compound	case	method	remark	binding energy (positive if they attract) (S_O(+6) + O_i(0) → S_O–O_i(+6)) [eV]
baddeleyite-type HfO2	native O interstitial adjacent to a S atom occupying an O lattice site	r2SCAN	S_O–O_i(+6) has rearranged away from the named sites; S_O–O_i(+6) may not be converged; the host may rearrange around S_O(+6); S_O(+6) may not be converged	3.35